Calculated properties

Cu5Ni4 (#139) | r²SCAN+rVV10 | net magnetic moment: 0.00 μB/atom
NiO (#225) | r²SCAN+U | energy of a vacancy of O in a face: 4.76 eV
Co4Fe5 (#139) | r2SCAN | bulk modulus: 199 GPa
Ta3AlC2 (P63/mmc) | PBEsol | density: 12.60 g/cm³ | energy above competing phases: -14 meV/atom | states at Fermi level: 0.08 per eV per atom; vs lab value: density 12.2 g/cm³ (theoretical density from lattice parameters)